First-principles data

Within PET-MAD-S 1.6 (machine-learned potential), rhombohedral LiRhS$_{2}$ (space group #166) is found to have an elastic constant C44 of 27.81 GPa, a Poisson's ratio (Hill average) of 0.292, a longitudinal speed of sound in a polycrystal of 5.047 km/s, a transverse speed of sound in a polycrystal of 2.733 km/s and an elastic Debye temperature of 361.4 K. ScTiN (space group P3m1) was studied in PET-OMAD-S (machine-learned potential), where its elastic constant C44 equals 55.50 GPa, its Poisson's ratio (Hill average) equals 0.248, its longitudinal speed of sound in a polycrystal equals 7.305 km/s, its transverse speed of sound in a polycrystal equals 4.230 km/s and its elastic Debye temperature equals 584.7 K. Within PET-OMat-S (machine-learned potential), hexagonal CuSi$_{2}$Y$_{3}$Zn$_{3}$ (space group #189) (remark: without LO-TO splitting) is found to have a highest zone-center phonon of 301 cm-1. rhombohedral Sc$_{2}$SeTe$_{2}$ (space group #166) was studied in rVV10, where its lowest optical phonon at the zone centre (negative if imaginary) equals 51.27 cm⁻¹. orthorhombic Au$_{2}$CuNb$_{3}$Zn$_{6}$ (space group #65) was studied in HISS+SOC, where its calculated band gap equals 0.00 eV. Within HSE06, cubic FeSbY$_{3}$ (space group #221) is found to have a volume of 26.1 Å³/atom. Within PBEsol, monoclinic ordered Cs$_{0.2}$K$_{0.4}$Na$_{0.4}$H (space group #12) is found to have a formation energy of -0.16 eV/atom. cubic CuLaZn$_{2}$ (space group #216) was studied in PBEsol (remark: without LO-TO splitting), where its highest zone-center phonon equals 173 cm-1.